YScGa2O6 (P21/c) / MACE-MPA-0 (machine-learned potential) / K0 138 GPa
MgHgO2 (P3m1, trigonal) / SevenNet-l3i5 (machine-learned potential) / K0 94 GPa
InGaO3 (P6_3/mmc, hexagonal) / PBE / K0 167 GPa
Ru5Ni (P-6m2) / MACE-MPA-0 (machine-learned potential) / K0 304 GPa
InGaAlN3 (P6_3mc, hexagonal) / r2SCAN / K0 175 GPa
RuO2 (Pa-3) / SevenNet-0 (machine-learned potential) / K0 272 GPa [lab value: bulk modulus 399 GPa (cubic Pa-3)]
Ga3AlSb4 (P-4m2) / r2SCAN / K0 54 GPa
sulvanite-type copper tantalum telluride / r2SCAN+rVV10 / K0 38 GPa